Calculated properties

TiPdCu [I4mm] by r2SCAN => formation energy -0.45 eV per atom
HfAs [P4/nmm] by HSE06 => volume 19.6 Å³ per atom
ZrMn2Ti3Nb3Au3 [Cmm2] by r2SCAN => formation energy -0.23 eV per atom
ZnGa4P4S [R3m], +1.5% biaxial strain in the (11-20) plane by r2SCAN (remark: without LO-TO splitting) => highest zone-center phonon 374 cm⁻¹
CdMg2Cu2 [I4/mmm] by HSE06 => formation energy 0.16 eV per atom
Sn3Si5 [I-42m] by HSE06 => calculated band gap 1.02 eV
Sc2SiGe [Amm2] by HSE06 => formation energy -0.89 eV per atom
In5P2AsBi2 [R3m], on the lattice of In5P2AsSb2 by PBEsol (remark: without LO-TO splitting) => highest zone-center phonon 319 cm⁻¹